First-principles data

formula  space group  system  method  result
Ca₂ZnGa₃  No. 8  species: N2  r2SCAN  negative of the reaction energy for N₂ uptake 2.51 eV per molecule; N₂ mass uptake (step 1) 1.2 %
Sc₂Mg₂Cu  No. 139  species: N2 O2  r2SCAN  negative of the reaction energy for N₂ uptake 8.60 eV per molecule; N₂ mass uptake (step 1) 2.9 %; negative of the reaction energy for O₂ uptake 13.31 eV per molecule; O₂ mass uptake (step 1) 2.0 %